Computed values

- monoclinic PtNi2B3 (C2/m, monoclinic): PET-OMat-S (machine-learned potential) formation energy -0.1 eV/atom
- tetragonal GaRhV2 (P4/mmm, tetragonal): GGA-PBEsol formation energy -0.4 eV/atom
- orthorhombic ordered Mg0.25Zn0.25Hg0.5Se0.25Te0.75 (Pmm2, orthorhombic): rev-vdW-DF2 formation energy -0.4 eV/atom
- CoPSe (Pmn21): revTPSS (remark: doubtful: it includes the strain energy of another functional's geometry) formation energy -0.4 eV/atom
- hexagonal InHf5 (P-62m, hexagonal): GGA-PBEsol formation energy -0.1 eV/atom
- rhombohedral ordered In0.75Ga0.25Se0.75S0.25 (R3m, rhombohedral): rVV10 formation energy -0.5 eV/atom
- orthorhombic BePb2S3 (Immm, orthorhombic): r²SCAN formation energy -0.5 eV/atom
- tetragonal ordered Pt3Si0.5Ge0.5 (I-42m, tetragonal): HSE formation energy -0.5 eV/atom
- trigonal TlGeP (P3m1, trigonal): optPBE-vdW formation energy 0.2 eV/atom
- orthorhombic Al4Rh2Cu (Cmmm, orthorhombic): rSCAN (remark: doubtful: it includes the strain energy of another functional's geometry) formation energy -0.7 eV/atom
- monoclinic Zn4PbS3Se2 (C2/m, monoclinic): LDA (remark: doubtful: it includes the strain energy of another functional's geometry) formation energy -0.5 eV/atom
- rhombohedral Sc3BiS2Te4 (R3m, rhombohedral): r²SCAN+D3(BJ) formation energy -1.3 eV/atom